Computed values

## hydroxylated monoclinic HfO2(-111), with 2.3 terminal OH and 2.3 bridging OH per nm², reaction O-H* + SiH2(NHtBu)2 → O-SiH2(NHtBu)* + tBuNH2 (first ligand exchange), 1.31 nm² cell
HSE06-D3(BJ)//r2SCAN+rVV10 results
remark: not checked against measurements; a more strongly bound state lies off this path; the gas binds more strongly elsewhere, from where a barrier would be higher
adsorption energy prior to reaction (negative values indicate binding): -1.54 eV

## a single Y adatom on Ru(0001), with a full layer of H in fcc hollows
r2SCAN+rVV10 results
remark: this method missed its lab check on metal adatoms; the adatom is metastable, as it's lower once it enters or rearranges the surface
adsorption energy relative to the free atom (negative = bound): -4.985 eV

## monoclinic ZrO2 (space group P21/c), In on Zr's site
DD-RSH-CAM results
remark: a further charge may be stable; this method missed its lab check
highest stable charge state: 1 e
lowest charge state that is stable: -1 e

## α-cristobalite SiO2(101) with a single-silanol density of 4.9 nm⁻², reaction O-H* + TiCp(OMe)3 → O-Ti(C5H5)(OMe)2* + MeOH (first ligand exchange), 1.63 nm² supercell
r2SCAN+rVV10 results
pre-reaction HOMO level of the slab relative to E_vac: -8.31 eV
pre-reaction slab LUMO (vs. vacuum): -1.60 eV
outward dipole change Δμ per cell (TS − initial surface): 0.78 e Å
Hirshfeld (stockholder) charge of the reacting H atom in the transition structure: 0.09 e

## indium arsenide (InAs), Br substituting for As, 1E20 defects/cc, defect charge +2, free-carrier scattering off
PBEsol (partly with r2SCAN force constants) + T-matrix and Boltzmann transport results
remark: the same calculation in r2SCAN missed its lab check on dopants that give free carriers; the defect's scattering is probably a little low; the host's gap nearly or wholly closes in this functional
kL (T = 300 K, boundary scattering length 20 nm): 2.53 W m⁻¹ K⁻¹
kL (T = 300 K, boundary scattering length 100 nm): 4.60 W m⁻¹ K⁻¹
kL (T = 300 K, boundary scattering length 1000 nm): 7.85 W m⁻¹ K⁻¹

## wurtzite AlN (space group P6_3mc), calcium substituting for aluminum complexed with hafnium substituting for aluminum (Ca_Al–Hf_Al), charge -1, spin 1/2, about C1 symmetry, nucleus: Al with 4 N at 1.81 to 1.90 Å, 3.29 Å from the atom with the most spin
DD-PBE0 on HSE06 geometries results
²⁷Al nuclear quadrupole coupling constant (NQCC): -4.08 MHz
Voronoi atomic spin population ρ: 0.008 electrons

## second intermediate in the aqueous oxidation of the Si-Ge bond of Si(OH)2-Ge on an edge of a ten-atom cage cut from silicon and capped with H, as on a (100) face, with Si elsewhere (a cluster model of SiGe) by H2O2, 3 further explicit waters, etchant at 1 mol/L, multistep oxidation; at this point: adduct
B3LYP-D4/C-PCM results
length of the Si–Ge bond to the leaving group: 2.413 angstrom

## amorphous In-Zn oxide (In:Zn = 2:1), In atom (bonded to 6 O at 2.16 to 2.23 Å), defect-free, quenched sample 5
HSE06 on r2SCAN geometries results
remark: such values missed their lab check, which had only other elements; a learned potential made the glass
¹¹⁵In quadrupole coupling C_Q (eQV_zz/h): -136 MHz

## Co (space group P63/mmc), (4-1-30) surface, unreconstructed, terrace ending in a close pair of planes, vicinal to (10-10), second lowest-energy edge termination in PBEsol, whose least coordinated atom is Co with 5 neighbours
r2SCAN+rVV10 on rescaled PBEsol geometries results
remark: not checked against measurements; a single point with large forces left, so relaxing it would change the energy
γ_surf: 3.1 J m-2
experimental value: Co (Fm-3m): mean surface energy = 2.282 J/m² (high temperature, near melting point)

## antiferrodistortive SrTiO3, vanadium substituting for titanium, net spin moment: 0 μB for charge +1, 1 μB for charge 0
DD-r2SCAN results
remark: depends on the cell's size; may include a distortion of the host itself
donor level (+1/0) above Ev: 2.08 eV
donor level (+1/0) below Ec: 1.67 eV

## the reaction Mo(CH2CHCH2)Cp(CO)2* → Mo(cyclo[CCHCHCHCH])(CH2CHCH2)(CO)2* + H* on Mo(321) precovered with 1.8 (Cp) per nm², 1.67 nm² cell
r2SCAN+rVV10//rev-vdW-DF2 results
remark: the same calculation in rev-vdW-DF2 missed its lab check on clean surfaces' barriers; the clean surface was searched harder than the layer
TS energy shift, covered minus clean surface, gas-referenced: 0.52 eV

## SrTiO3–CaTiO3 perovskite superlattice with (001) orientation, 1/3 layers, relaxed at zero stress, Pmc2₁, referred to pseudocubic axes, a ≤ b
GGA-PBEsol results
remark: not checked against measurements; omits the quantum motion that keeps real SrTiO3 non-polar
average Ti polar off-centering along a: 0.005 angstrom
average Ti polar off-centering along b: 0.005 angstrom
mean Ti polar displacement along the c axis: 0.000 angstrom
polarization estimated from nominal ionic charges: 0.1 μC cm⁻²

## Si (space group Fd-3m), Al interstitial at the 90° Shockley partial dislocation, Burgers vector 1/6⟨112⟩, line along ⟨110⟩, glide plane (111), core structure: glide set, with the single-period reconstruction, one defect per 15.4 Å of line
r²SCAN results
remark: this method missed its lab check; the clean core has a lower form, which was corrected for
binding energy to the dislocation in charge state +1 (positive = attractive): 0.92 eV

## hydroxylated α-phase Al2O3(0001) at 15.3 bridging OH per nm², reaction O-H* + YCp3 → O-Y(C5H5)2* + CpH (first ligand exchange), 1.37 nm² supercell
HSE06-D3(BJ)//r2SCAN+rVV10 results
remark: not checked against measurements
overall reaction energy ΔE (isolated reactants → isolated products): -0.70 eV
ΔE_rxn (separated reactants → separated products, best site found): -1.02 eV
energy of the adsorbed products relative to the separated reactants, prior to desorption: -1.40 eV
E_des of the gas-phase product: 0.70 eV

## vapor-phase conversion of WHCl4 and SiH4 into WH2Cl3 and SiH3Cl by exchange of ligands
CCSD(T)//ωB97X-D3(BJ) (ωB97X-V for some structures) results
remark: not checked against measurements; strong spin-orbit coupling is left out; its basis overbinds saddles with such heavy atoms, so the barrier is probably too low
activation enthalpy ΔH‡ at 298 K for the doublet pathway from isolated reactants: 38.9 kJ/mol

## gas-phase dissociative electron attachment e⁻ + Hf(MeCp)Me → Hf(MeCp) + CH3⁻
CCSD(T)//ωB97X-D3(BJ) results
remark: not checked against measurements; spin-contaminated
thermochemical threshold at 0 K: 2.88 eV

## ruthenium at the coincidence-lattice interface between the (111) face of Ir and the (001) face of TiN, most stable site, solute coverage 1 atom per 1.02 nm², 16:11 coincidence cell, 4.3° rotation, TiN strained 3.6% and 0.3%
r²SCAN results
remark: an idealized interface, with no sites tried inside the TiN
nearest Ir neighbour distance from the Ru solute: 2.65 angstrom
Bader charge of the ruthenium solute: 0.39 e
atomic volume of the Ru solute (Voronoi): 13.9 Å3

## Ni(CH2CHCH2)2(ads) → Ni(CH2CHCH2)(ads) + CH2CHCH2(ads) on NiSi(010) (Ni–Si termination, axis order b < a < c)
r2SCAN+rVV10//rev-vdW-DF2 results
remark: the same calculation in rev-vdW-DF2 missed its lab check
barrier height from the adsorbed reactant to the transition state: 0.55 eV
TS energy vs. gas-phase reactant: -3.45 eV

## Zn-substituted 4H-SiC (P63mc, dopant concentration 7.6×10²⁰ cm⁻³, 1.56% of Si positions), charge-neutral periodic doping, hexagonal site bonded to 4 carbon atoms, cell fixed to the undoped r2SCAN lattice, dopant site symmetry 3m, no spin-orbit interaction
LAK on r2SCAN geometries results
remark: not checked against measurements; another form is close in energy, and other methods may prefer it
v/v0 of the valence band, unfolded, at the energy one hole per dopant would reach: 0.87
surviving spectral weight of the unfolded band (VB, at the energy for 1 hole/dopant): 63 %
share of the band on Zn in the valence band at the level that one hole per dopant would reach: 4.8 %
undoped-host share of the valence band on the replaced atom at the Fermi level for one hole per dopant: 0.4 %

## amorphous ternary oxide containing indium and gallium in a mole ratio of 3 to 1, In atom (bonded to 6 O; to 7 O without the defect; 2.56 Å from the defect) at an O vacancy (charge +2; the missing O was bonded to 3 In and 1 Ga; nearest metals In at 2.1 Å, In at 2.2 Å, In at 2.6 Å, Ga at 2.6 Å and In at 3.6 Å)
r²SCAN results
remark: such values missed their lab check, which had only other elements; a learned potential made the glass; the sign means little, as η is near 1
¹¹⁵In quadrupole coupling C_Q (eQV_zz/h): 179 MHz
asymmetry ηQ of the quadrupole coupling tensor: 0.91

## isolated slab with 8 metal-atom layers built from bulk P42/nmc Hf0.5Zr0.5O2 in the (112) orientation, 3.6 x 3.6 x 5.2 Å reference cell for hkl, interleaved Hf and Zr planes, top and bottom surfaces each with 3 HCl adsorbed per 37 Å² cell
r2SCAN on r2SCAN+rVV10 geometries results
remark: not checked against measurements; it may have no barrier to the lower form; only metastable
γ_surf (mean of both faces, relative to the crystal and free HCl at 0 K): -0.3 J m-2
energy with respect to the bulk monoclinic (P21/c) phase and isolated HCl at 0 K: 28.1 meV per cation

## clean Ni(100) slab, etch step CCl4(g) → CCl (on 4 Ni) + 3 Cl (each on 4 Ni) (CCl4 breaking its C-Cl bond), 0.96 nm² surface cell
r2SCAN+rVV10 results
remark: not checked against measurements; no saddle was found
activation barrier relative to the initial state: 0.00 eV

## Ge-doped BP (F-43m, 3.12% of B sites substituted, 1.3×10²¹ cm⁻³), periodic dopants in the neutral charge state, lattice vectors of the r2SCAN-relaxed undoped host, spin-orbit effects omitted
LAK on r2SCAN geometries results
remark: the same calculation in HSE06 missed its lab check
height of the Fermi level above the valence band top: 1.939 eV
m*e,opt: 0.414 m0
bare free-carrier plasmon energy: 2.11 eV

## cyclo[CH2CH2CH2CHCH]* on Al/Ru-terminated RuAl(110)
optB88-vdW//rev-vdW-DF2 results
remark: the same calculation in rev-vdW-DF2 missed its lab check on binding energies
free energy of adsorption with harmonic vibrational contributions at 200 °C and 10 Pa: -0.03 eV
free energy of adsorption with harmonic vibrational contributions at 300 °C and 10 Pa: 0.24 eV
free energy of adsorption with harmonic vibrational contributions at 400 °C and 10 Pa: 0.51 eV